Task: estimate the optB88-vdW on rev-vdW-DF2 geometries result for an ordered monolayer of the carboxylic acid C9H18O2 (R-COOH → RCOO* + H*, R = octyl, H* on a surface anion) on adsorbate-free rutile-type TiO2(110) (remark: this kind of calculation missed its lab check; sensitive to the slab's thickness; at one density or more, not every molecule is bonded to the surface; at one density or more, protons moved, so the layer isn't quite the equation's product).
Answer: packing density with the lowest energy per molecule (out of 2.61, 3.49 and 5.23) 2.61 molecules/nm²

Task: estimate the rev-vdW-DF2 result for an ordered monolayer of the thiol C18H38S (R-SH → RS* + ½ H2, R = octadecyl) on clean (100) facet of TiC (remark: this kind of calculation missed its lab check).
Answer: packing density with the lowest energy per molecule (out of 3.57, 4.29 and 5.36) 3.57 molecules/nm²

Task: estimate the BEEF-vdW on rev-vdW-DF2 geometries result for an ordered monolayer of the alkyne C6H10 (R-C≡CH → RCC* + ½ H2, R = butyl) on pristine Pt(111) (remark: this kind of calculation missed its lab check; at one density or more, includes a rearrangement of the surface).
Answer: packing density with the lowest energy per molecule (out of 3.75, 4.28 and 5) 4.28 molecules/nm²

Task: estimate the r²SCAN+rVV10 on rev-vdW-DF2 geometries result for an ordered monolayer of the alcohol C18H38O (R-OH → RO* + ½ H2, R = octadecyl) on pristine Rh(111) (remark: this kind of calculation missed its lab check).
Answer: packing density with the lowest energy per molecule (out of 4.02, 4.6 and 5.36) 4.02 molecules/nm²

Q: What does BEEF-vdW on rev-vdW-DF2 geometries give for an ordered monolayer of the alcohol C18H38O (R-OH → RO* + H*, R = octadecyl, H* on a surface anion) on unpassivated (10-10) face of wurtzite ZnO (remark: this kind of calculation missed its lab check; at one density or more, protons moved, so the layer isn't quite the equation's product)?
A: The packing density with the lowest energy per molecule (out of 2.98, 3.98 and 4.47) is 3.98 molecules/nm².

Q: What does optB88-vdW on rev-vdW-DF2 geometries give for an ordered monolayer of the phosphonic acid C12H24F3O3P (R-PO(OH)2 → RPO3H* + ½ H2, R = 12,12,12-trifluorododecyl) on clean (100) facet of TiN (remark: this kind of calculation missed its lab check)?
A: The packing density with the lowest energy per molecule (out of 3.2, 3.74 and 4.48) is 4.48 molecules/nm².

Q: What does optB88-vdW on rev-vdW-DF2 geometries give for an ordered monolayer of the carboxylic acid C11H5F17O2 (R-COOH → RCOO* + H*, R = 1H,1H,2H,2H-perfluorodecyl, H* on a surface anion) on bare GaN(10-10) (remark: this kind of calculation missed its lab check)?
A: The packing density with the lowest energy per molecule (out of 2.03, 2.43 and 3.04) is 3.04 molecules/nm².

Task: estimate the BEEF-vdW on rev-vdW-DF2 geometries result for an ordered monolayer of the thiol C18H38S (R-SH → RS* + H*, R = octadecyl, H* on a surface anion) on bare tetragonal SrTiO3(001), SrO-ended (remark: this kind of calculation missed its lab check; at one density or more, protons moved, so the layer isn't quite the equation's product).
Answer: packing density with the lowest energy per molecule (out of 3.3 and 4.95) 3.30 molecules/nm²

Task: estimate the rev-vdW-DF2 result for an ordered monolayer of the thiol C18H38S (R-SH → RS* + ½ H2, R = octadecyl) on pristine Ni(111) (remark: this kind of calculation missed its lab check).
Answer: packing density with the lowest energy per molecule (out of 3.85, 4.81 and 5.5) 5.50 molecules/nm²

Task: estimate the r²SCAN+rVV10 on rev-vdW-DF2 geometries result for an ordered monolayer of the amine C18H39N (R-NH2 → RNH2*, R = octadecyl) on uncovered β-Ga2O3 (010) surface (remark: this kind of calculation missed its lab check; at one density or more, includes a rearrangement of the surface).
Answer: packing density with the lowest energy per molecule (out of 1.46, 2.91 and 4.37) 1.46 molecules/nm²

Q: What does BEEF-vdW on rev-vdW-DF2 geometries give for an ordered monolayer of the phosphonic acid C6H6F9O3P (R-PO(OH)2 → RPO3H* + ½ H2, R = 1H,1H,2H,2H-perfluorohexyl) on pristine Ta(110) (remark: this kind of calculation missed its lab check)?
A: The packing density with the lowest energy per molecule (out of 2.61, 3.26 and 3.72) is 3.72 molecules/nm².

Task: estimate the rev-vdW-DF2 result for an ordered monolayer of the phosphonic acid C11H25O3P (R-PO(OH)2 → RPO3H* + ½ H2, R = undecyl) on pristine Ir(111) (remark: this kind of calculation missed its lab check).
Answer: packing density with the lowest energy per molecule (out of 3.93, 4.49 and 5.24) 4.49 molecules/nm²